DFT results

When LaCrF7 (P21/c, no. 14) is calculated with r2SCAN+U, the Cr NQCC (absolute value) is 40.4 MHz and the frequency of the uppermost Cr NQR line is 20.2 MHz.

When CsNaAgI3 (P21/m, no. 11) is calculated with r2SCAN+rVV10, the Na NQCC (absolute value) is 0.353 MHz, the frequency of the uppermost Na NQR line is 0.188 MHz, the EFG V_zz (Ag) is -1.90 ×10²¹ V/m² and the electric field gradient asymmetry η at the silver nucleus is 0.77.

When CuGaSeS (I212121, no. 24) is calculated with r2SCAN meta-GGA, the Ga NQCC (absolute value) is 2.23 MHz, the frequency of the uppermost Ga NQR line is 1.12 MHz, the EFG V_zz (Se) is -16.9 ×10²¹ V/m², the electric field gradient asymmetry η at the selenium nucleus is 0.86, the EFG V_zz (S) is -7.77 ×10²¹ V/m² and the electric field gradient asymmetry η at the sulfur nucleus is 0.71.

When Ba5Sr2MgZn2 (P4/mbm, no. 127) is calculated with r2SCAN meta-GGA, the Mg NQCC (absolute value) is 1.46 MHz, the frequency of the uppermost Mg NQR line is 0.424 MHz, the EFG V_zz (Zn) is -2.48 ×10²¹ V/m², the electric field gradient asymmetry η at the zinc nucleus is 0.86, the Zn NQCC (absolute value) is 7.31 MHz and the frequency of the uppermost Zn NQR line is 1.98 MHz.

When ScTiSnN (P63mc, no. 186) is calculated with r2SCAN meta-GGA, the N NQCC (absolute value) is 0.122 MHz and the frequency of the uppermost N NQR line is 0.092 MHz.

When C10H14ClMnN5O5 (P-1, no. 2) is calculated with r2SCAN+rVV10, the Cl NQCC (absolute value) is 8.35 MHz and the frequency of the uppermost Cl NQR line is 4.25 MHz.

When Rb3Na3ZnF8 (R-3m, no. 166) is calculated with r2SCAN meta-GGA, the Na NQCC (absolute value) is 2.71 MHz, the frequency of the uppermost Na NQR line is 1.36 MHz, the EFG V_zz (Zn) is 1.65 ×10²¹ V/m², the electric field gradient asymmetry η at the zinc nucleus is 0.00, the Zn NQCC (absolute value) is 4.88 MHz and the frequency of the uppermost Zn NQR line is 1.46 MHz.

When CsNaCoBr4 (P21/m, no. 11) is calculated with r2SCAN+U+rVV10, the Na NQCC (absolute value) is 1.61 MHz, the frequency of the uppermost Na NQR line is 0.806 MHz, the EFG V_zz (Co) is 0.83 ×10²¹ V/m², the electric field gradient asymmetry η at the cobalt nucleus is 0.53, the Co NQCC (absolute value) is 8.40 MHz and the frequency of the uppermost Co NQR line is 1.75 MHz.